Calculated properties

Calculations on a neutral F vacancy (next to 2 Mn and 1 Ni) in MnNiF4 in Cmmm (24-atom cell, from the pure elements) with PBEsol yield a formation energy of 4.60 eV. Calculations on neutral Li at an interstitial site in rhombohedral Ba2LaO6Ta in R-3 (30-atom supercell, referenced to the pure elements) with PBE yield a formation energy of 1.75 eV. With r²SCAN, we obtain for a neutral Nb vacancy (3-fold site) in Nb3AlC2 in P63/mmc (48-atom cell, from the pure elements) a formation energy of 3.86 eV. Calculations on a neutral Al vacancy defect (site 2 of 3) in hexagonal Al5Mo in P6322 (48-atom simulation cell, Al-rich chemical potentials) with rev-vdW-DF2 (remark: doubtful: it includes the strain energy of another functional's geometry) yield a formation energy of 1.73 eV. Calculations on a neutral Sc vacancy (site 1 of 2) in Sc4AlN5 in C2/m (30-atom cell, from the pure elements) with r²SCAN (remark: doubtful: it includes the strain energy of another functional's geometry) yield a formation energy of 9.91 eV. With PBE, we obtain for a neutral Zr vacancy defect in orthorhombic SSiZr in Cmme (+1.6% biaxial (110) strain, 24-atom supercell, elemental reference states) (remark: doubtful: it includes the strain energy of another functional's geometry) a formation energy of 4.38 eV. With r²SCAN, we obtain for a neutral Na vacancy defect in cubic MoNa2O4 in Fd-3m (28-atom supercell, referenced to the pure elements) a formation energy of 5.62 eV. Calculations on a neutral Mg vacancy defect (8-fold site) in trigonal AuLi2Mg3 in P-3m1 (36-atom supercell, referenced to the pure elements) with PET-OMAD-S (machine-learned potential) yield a formation energy of 0.97 eV. Calculations on a neutral Al vacancy defect (next to 2 Ag, 2 Al, 3 Cu and 3 Ir) in monoclinic AgAl5Cu2Ir2 in Cm (30-atom supercell, referenced to the pure elements) with r²SCAN (remark: doubtful: it includes the strain energy of another functional's geometry) yield a formation energy of 2.25 eV. Calculations on a neutral Ga vacancy defect in monoclinic Al3Ga2N6Sc in C2/m (36-atom supercell, referenced to the pure elements) with PBE yield a formation energy of 4.42 eV. Calculations on a neutral Ge vacancy defect in orthorhombic ordered TiSi0.5Ge0.5 in Pmmm (32-atom supercell, referenced to the pure elements) with PET-OMat-S (machine-learned potential) yield a formation energy of 2.00 eV. Calculations on a neutral Al vacancy defect (site 2 of 2) in rhombohedral ordered In0.5Ga0.5AlO3 in R3 (40-atom supercell, referenced to the pure elements) with PET-OMat-S+D3(BJ) (machine-learned potential) yield a formation energy of 11.56 eV. With PBEsol, we obtain for a neutral As vacancy defect (next to 2 Al) in orthorhombic AlAs3Ba3 in Cmce (28-atom supercell, referenced to the pure elements) a formation energy of 2.83 eV. Calculations on neutral interstitial P in tetragonal InP in I-4m2 (-1.5% biaxial (001) strain, 32-atom supercell, P-rich conditions) with LAK (remark: doubtful: it includes the strain energy of another functional's geometry) yield a formation energy of 4.17 eV. With PBE, we obtain for a neutral Sb vacancy defect (5-fold site) in tetragonal Cu2Sb2Sr in P4/nmm (30-atom supercell, referenced to the pure elements) a formation energy of 2.44 eV. Calculations on neutral interstitial Al in rhombohedral AlInS3 in R3c (30-atom supercell, referenced to the pure elements) with PET-OMAD-S+D3(BJ) (machine-learned potential) yield a formation energy of 1.03 eV. With PBE, we obtain for a neutral Mo vacancy defect in orthorhombic Mo2Si6W in C222 (36-atom supercell, referenced to the pure elements) (remark: doubtful: it includes the strain energy of another functional's geometry) a formation energy of 2.76 eV. With PBEsol, we obtain for neutral O at an interstitial site in hexagonal ordered Zr0.5Ti0.5N in P-6m2 (36-atom supercell, referenced to the pure elements) a formation energy of 0.14 eV. With PET-OMat-S (machine-learned potential), we obtain for a neutral N interstitial in hexagonal Ta5Si3 in P63/mcm (32-atom cell, Ta-rich) a formation energy of -2.79 eV. With PBEsol, we obtain for a neutral Ti antisite on the Nb site in triclinic HfN4NbTi2 in P-1 (32-atom supercell, referenced to the pure elements) a formation energy of -1.32 eV. Calculations on a neutral Ge-on-Si antisite (site 3 of 4) in Si2CGe in R3m (32-atom cell, from the pure elements) with PBE+D3(BJ) yield a formation energy of 0.53 eV. With PBEsol, we obtain for a neutral N vacancy defect (next to 6 Sc) in rhombohedral ordered Sc0.75Al0.25N in R-3m (32-atom supercell, referenced to the pure elements) a formation energy of 3.88 eV. Calculations on a neutral C vacancy (4-fold site) in SbVC2 in R3m (28-atom cell, from the pure elements) with PBE yield a formation energy of -0.53 eV. Calculations on a neutral Ca vacancy in CaCo2P2 in I4/mmm (25-atom cell, from the pure elements) with PBEsol yield a formation energy of 3.15 eV.